- clean ruthenium (0001) surface, reaction Ru(tmm)(CO)3 → C7H5O3Ru* + H* (by C-H scission; Ru(tmm)(CO)3 = tricarbonyl(trimethylenemethane)ruthenium) at a full inhibitor layer of phenol (bound by phenol → C6H5O* + ½ H2; 2.5 per nm²), supercell area of 1.57 nm²: r²SCAN+rVV10 Bader atomic charge of the Ru atom taking part in the reaction, at the transition state 0.13 e, Bader atomic charge of the C atom taking part in the reaction, at the transition state -0.35 e, Bader atomic charge of the H atom taking part in the reaction, at the transition state -0.02 e
- clean tungsten (110) surface, reaction C4H11OSi* → CH3* + C3H8OSi* at a full inhibitor layer of methoxytrimethylsilane (bound by SiMe3(OMe) → SiC4H11O* + ½ H2; 2.7 per nm²), supercell area of 1.48 nm²: rev-vdW-DF2//r²SCAN+rVV10 (remark: r2SCAN+rVV10 missed its lab check on layers' densities and losses; other bonds change too; some of the layer's molecules broke further as it was packed; the products may lie far above their lowest places) reaction energy with products adsorbed -1.46 eV
- bare TiN(100), reaction Mo(CO)6 → Mo(CO)5* + CO* at a full inhibitor layer of 2,2,6,6-tetramethyl-3,5-heptanedione (enol) (bound by Hthd → C11H19O2* + ½ H2; 1.7 per nm²), 1.78 nm² cell: rev-vdW-DF2//r²SCAN+rVV10 (remark: not checked against measurements; an unconfirmed saddle) ETS relative to the separated reactants 0.64 eV, inhibitor-induced shift in transition-state energy (inhibited minus uninhibited surface, each at its best site) 1.21 eV
- amorphous SiO2 with 4.1 OH per nm², reaction C2F3O2* + H2O → CF3COOH + OH* at a full inhibitor layer of CF3COOH (bound by CF3COOH + OH* → C2O2F3* + H2O; 3.4 per nm²), 1.45 nm² cell: r²SCAN+rVV10 (remark: this method missed its lab check on layers' densities and losses; an unconfirmed saddle; one patch of a glass that a learned potential made; the slab has a lower form) transition-state energy relative to the adsorbed state 0.76 eV, ETS relative to the separated reactants 0.14 eV
- bare Mo(110), reaction [O]* + MoF6 → F* + [O]MoF5* at a full inhibitor layer of acetic acid (bound by AcOH → C2H3O* + O* + ½ H2; 3.9 per nm²), 1.54 nm² cell: r²SCAN+rVV10 (remark: not checked against measurements; other bonds change too; what leaves is a radical) E(separated products) − E(separated reactants) 3.68 eV
- a-HfO2 with a surface OH coverage of 6.7 per nm², tetrakis(dimethylamido)hafnium adsorbed on a full inhibitor layer of dichlorodimethylsilane (bound by SiMe2Cl2 + H* → SiC2H6Cl* + HCl; 3.3 per nm²), less one molecule per cell,, supercell area of 1.19 nm²: r²SCAN+rVV10 (remark: not checked against measurements; one patch of a glass that a learned potential made) adsorption energy of the intact molecule, negative when bound -0.76 eV
- bare Cu(111), reaction Ru(tmm)(CO)3 → Ru(tmm)(CO)2* + CO* (Ru(tmm)(CO)3 = tricarbonyl(trimethylenemethane)ruthenium) at a full inhibitor layer of butyl(dimethylamino)dimethylsilane (bound by SiMe2(nBu)(NMe2) → SiC8H20N* + ½ H2; 1.3 per nm²), 1.48 nm² cell: rev-vdW-DF2//r²SCAN+rVV10 (remark: not checked against measurements; the inhibitors move aside, over an unknown barrier) energy change of reaction from isolated reactants to adsorbed products -0.49 eV